Computed values

We ran DFT-r2SCAN on Sr2CuSn6 in Amm2 and found that its ⟨q$_{Bader}$⟩(Sr) is 1.36 e, its ⟨q$_{Bader}$⟩(Cu) is -0.43 e and its ⟨q$_{Bader}$⟩(Sn) is -0.38 e.
We ran DFT-r2SCAN on Ca$_{5}$Nb$_{4}$O$_{15}$ in P$\bar{3}$m1 and found that its ρ$_{calc}$ is 4.43 g/cm³.
We ran DFT-r2SCAN on Ba$_{2}$Pd$_{3}$Zn$_{5}$ in Ibam and found that its imaginary dielectric function ε$_{2}$ (interband only) at 3 eV is 7.2 and its imaginary dielectric function ε$_{2}$ (interband only) at 5 eV is 3.5.
When Y2Ru in I4/mcm is calculated with DFT-r2SCAN (remark: metallic, and in good metals electrons carry most of the heat), the electron thermal conductivity k$_{e}$ at 300 K (WF law) is 18 W/(m·K), the Pugh's ratio B/G is 3.30, the longitudinal sound velocity v$_{L}$ is 4.17 km s⁻¹, the speed of sound (transverse waves) is 1.93 km s⁻¹, the mean sound speed is 2.18 km s⁻¹, the Debye temperature is 224 K and the κ$_{L}$,min is 0.53 W/(m·K).
We ran DFT-HSE06 on K$_{3}$SrPu$_{2}$O$_{9}$ in Cm and found that its computed minimum direct band gap is 2.59 eV.
When Sc$_{3}$Sb$_{2}$Te in P6$_{3}$/mmc is calculated with r²SCAN+rVV10, the C11 is 118 GPa, the C12 is 45.4 GPa, the C13 is 51.3 GPa, the C33 is 113 GPa and the C44 is 59.5 GPa.
We ran DFT-r2SCAN on Ca$_{2}$MgAg$_{4}$Ga$_{3}$ in P$\bar{4}$m2 and found that its partial DOS of Ca 3d states at E$_{F}$ per eV and Ca atom is 0.51, its partial DOS of Ag 4d states at E$_{F}$ per eV and Ag atom is 0.070, its partial DOS of Ga 4s states at E$_{F}$ per eV and Ga atom is 0.056 and its partial DOS of Ga 4p states at E$_{F}$ per eV and Ga atom is 0.81.
When Sr2MnPt3As4 in P-4m2 is calculated with DFT-r2SCAN, the closest Pt–As contact distance is 2.52 Å, the closest Mn–As contact distance is 2.62 Å and the closest Sr–As contact distance is 3.34 Å.